## reaction Ru(C2H5)Cp(CO)2* → Ru(C2H5)Cp(CO)* + CO* on Ru(0001) precovered with 1.3 (Cp) per nm², slab cell with a surface area of 1.59 nm²
harmonic transition-state theory on rev-vdW-DF2 results
remark: this method missed its lab check on clean surfaces' barriers; may be too fast, as any rise to the separated fragments isn't counted
log10 of the forward rate constant in s⁻¹ (200 °C): 12.5
log10 of the forward rate constant in s⁻¹ (300 °C): 12.6
log10 of the forward rate constant in s⁻¹ (400 °C): 12.6
log10 of the reaction probability per collision from the gas (300 °C, if the layer doesn't block it): 0.0

## addition RuO4(g) + NH3(g) → RuO2(NH2O)(OH)(g)
r²SCAN-D4//ωB97X-D3(BJ) results
remark: not checked against measurements
reaction enthalpy at 298 K: 36.2 kJ/mol

## GaInO4Zn [P2/m, No. 10], vacancy on the indium sublattice neighboring substitutional lithium on the zinc site, cation-ordered structure, In site coordinated by 6 O, average distance 2.19 Å, total magnetic moment 3 μB for q = +1 and 2 μB for q = 0
DD-r²SCAN + one-dimensional multiphonon theory with HSE06 coupling results
remark: the same atoms are lower as another defect; from an extrapolated curve; such values missed their lab check badly, and real capture can be far faster
direct multiphonon capture cross-section at 300 K (hole capture at charge 0): 1.9e-14 cm²

## clean GaAs(001) with the c(4×4)β reconstruction, reaction H2O(g) → OH* + H* (dissociative adsorption) at the two atoms of one dimer (bare As and bare As), site: central dimer of a block, cell area: 1.28 nm²
r²SCAN+rVV10 results
length of the new O-As bond in the product: 1.88 Å
length of the new H-As bond in the product: 1.51 Å

## amorphous 1:4:1 indium-gallium-zinc oxide, In atom (bonded to 5 O; 3.87 Å from the defect) at an O vacancy holding two H (charge +2; as one H on metal and a hydroxyl; the missing O was bonded to 3 Ga; nearest metals Ga at 1.8 Å, Ga at 2.4 Å, Ga at 2.8 Å, Ga at 2.9 Å and Ga at 3.1 Å)
r²SCAN results
remark: not checked against measurements; a learned potential made the glass; without the cell's charged background, about 0.2 eV higher per unit of positive charge; with the core hole its sign may differ
initial-state In 1s binding-energy shift (relative to its element's mean in the defect-free film): 0.25 eV
initial-state In 1s binding-energy shift (relative to the same atom without the defect): -0.07 eV

## aqueous cleavage of the Si-Si bond of Si(BH3⁻)(SiH3)(OH)-SiH3 (a cluster model of silicon with boron) by F⁻, direct mechanism with no adduct intermediate, 3 additional explicit waters, etchant concentration 1 mol/L
ωB97M-V/SMD//B3LYP-D4 results
remark: this method missed its lab check; the change with temperature is unreliable; continuum solvation is poor at so high a charge
Gibbs energy barrier at 80 °C (largest rise from the reactants or any minimum reached first): 88.4 kJ/mol
log10 of the Eyring rate per bond in s⁻¹ (80 °C, 1 mol/L of etchant): -0.2

## OH⁻-induced Si–Si cleavage of SiH2(OH)-Si(SiH3)3 in water (cluster model for Si), plus 3 explicit H2O, etchant conc. 1 M, proceeding associatively
PBE0-D3(BJ)/SMD//B3LYP-D4 results
remark: this method missed its lab check; in ωB97M-V/SMD it lies below a neighboring minimum, so is no barrier from that side
Gibbs energy of the second transition state relative to the separated reactants (Si-Si breaks, 25 °C): 2.2 kJ/mol

## gas-phase dissociative ionization e⁻ + NiCl2(NMe3) → NiCl2⁺ + NMe3 + 2 e⁻
B2GP-PLYP-D3(BJ)//ωB97X-D3(BJ) results
remark: not checked against measurements; a ground state's spin is unsure
thermochemical threshold energy at 0 K: 12.92 eV

## decomposition of surface-bound AlCl3 to surface-bound AlCl2 and chlorine adatom on Rh(211)
RPBE//rev-vdW-DF2 results
remark: this method puts whole depositions too far uphill
reaction energy (each species adsorbed separately): -0.45 eV

## gaseous TeH(NMe2)⁻, doublet, in loosely held pieces, anion of: (dimethylamido)hydridotellurium
ωB97X-D3(BJ) results
shortest Te-H distance: 1.660 Å
Te-N distance: 4.589 Å

## 4H-SiC (P63mc) with Te on 2.78% of the C sites (1.3×10²¹ cm⁻³), periodic array of neutral dopants, site beside 4 Si (hexagonal), at the undoped r2SCAN lattice, site symmetry m, no spin-orbit coupling
LAK on r²SCAN geometries results
remark: not checked against measurements; another form is close in energy, and other methods may prefer it; the conduction band edge is ill-defined
shift on doping of the fourth-lowest level into which the conduction band edge splits: 0.816 eV
spectral weight of the fourth-lowest level into which the conduction band edge splits: 7 %

## amorphous HfSiO4, one Ne atom, at one cell's bottleneck, in a ring of 3 Hf, 2 Si and 5 O atoms, centred 2.01 Å from the nearest atom of the undisturbed glass, closest contact Ne to O 2.39 Å
r²SCAN+rVV10 results
remark: not checked against measurements; a learned potential made the glass
barrier to permeation (highest point of the easiest path through the glass, relative to the free gas): 0.75 eV
barrier to diffusion (highest point of the easiest path through the glass, relative to the lowest site): 0.90 eV
zero-point correction to the barrier to permeation: 0.03 eV

## silicon adatom on a (010)-oriented, Si/Ti-terminated surface of FeB-structure TiSi, without surface reconstruction
RPBE results
remark: not checked against measurements; this ideal face wouldn't be stable in equilibrium
effective formation energy (against the bulk, stoichiometric crystal at 300 °C): -0.39 eV

## AsB [F-43m, No. 216], shifted (110) APB, with a periodicity of 31 Å
r²SCAN results
remark: not checked against measurements
computed band gap narrowing: 0.192 eV
valence band edge relative to the perfect crystal's: 0.111 eV
conduction band edge relative to the perfect crystal's: -0.082 eV

## NiSi [Pnma, No. 62], freestanding 1.17 nm (010) film, 7 atomic layers thick, top surface covered by an ordered oxygen overlayer at 3.5 atoms nm⁻²
PBEsol on rescaled r²SCAN geometries results
remark: this method missed its lab check on elements' work functions
work function (mean of the top and bottom faces): 4.93 eV

## Li2IrIn [F-43m]
r²SCAN with spin–orbit coupling results
remark: not checked against measurements
product ρλ of resistivity and mean free path (constant mean free path): 11.8 ×10⁻¹⁶ Ω m²

## bare (111) face of copper, tetrakis(dimethylamido)zirconium adsorbed on a full inhibitor layer of butanethiol (bound by BuSH → C4H9S* + ½ H2; 6.1 per nm²), less one molecule per cell,, surface cell area 1.48 nm², p = 10 Pa
transition-state theory on optB88-vdW//r²SCAN+rVV10 results
remark: not checked against measurements; with estimated vibrations
log10 of the equilibrium fractional coverage by the intact molecule, ignoring reactions (250 °C): -7.1

## two-atom system of uncharged V and Nb in free space, most stable electronic state found within the spin-unrestricted approach
scalar-relativistic MP2 results
remark: unlike r2SCAN's
net number of unpaired spins (1.5 Å apart): 0.00
net number of unpaired spins (1.6 Å apart): 0.00

## a-SiO2 (4.1 OH/nm²), reaction pyrrole → NC4H4* + H* (by N-H scission, opening one of the surface's Si-O bonds), in-plane cell area 1.45 nm²
rev-vdW-DF2//r²SCAN+rVV10 results
remark: not checked against measurements; one patch of a glass that a learned potential made; the slab has a lower form
reaction energy (from the separated reactants to the adsorbed products): 0.09 eV

## amorphous 2:3:1 indium-gallium-zinc oxide, O atom (bonded to 2 In and 1 Ga; 3.16 Å from the defect) at interstitial H (charge -1; as a hydroxyl; nearest metals Zn at 2.4 Å, In at 2.5 Å, In at 2.5 Å, In at 2.6 Å and In at 2.9 Å)
LAK on r²SCAN geometries results
remark: such values missed their lab check; a learned potential made the glass; metals trap two of the electrons, and in HSE06 such forms are almost never as stable as charge +1; includes a lasting rearrangement of the glass
quadrupole coupling C_Q of ¹⁷O: 5.51 MHz

## β-Si3N4(0001) with 6.0 F and 6.0 NH per nm², recoil ejection of N from the surface, N recoil perpendicular to and away from the surface, site 1.13 Å below the outermost atom, 3 N–Si surface bonds, cell area 1.50 nm², 0 K
r²SCAN results
mean length of its N-Si bonds to the surface (before the kick): 1.71 Å
Bader charge of the kicked N (before the kick): -2.30 e
mean Bader charge of the Si bonded to it (before the kick): 3.13 e

## In2O3 in the amorphous state, O atom (bonded to 4 In at 2.11 to 2.40 Å), no defects, quench #4
r²SCAN with semicore states results
remark: such values missed their lab check; a learned potential made the glass
quadrupole coupling C_Q of ¹⁷O: -1.99 MHz

## gaseous SeS, name: selenium monosulfide
ωB97X-D3(BJ) results
Hirshfeld charge on the Se atom: 0.06 e
Hirshfeld charge on the S atom: -0.06 e
Hirshfeld spin population on the Se atom: 1.06
Hirshfeld spin population on the S atom: 0.94

## Ir(111) (clean surface), ordered monolayer of the thiol C4H10S (R-SH → RS* + ½ H2, R = butyl), packing density 5.24 molecules/nm², 1 per supercell
optB88-vdW on rev-vdW-DF2 geometries results
remark: not checked against measurements; noisy by about 0.05 eV
work function of the uncoated surface: 5.77 eV